Computed values

* NaCl-type CsF: r2SCAN meta-GGA hole mass (harmonic mean over directions) 1.869 m_e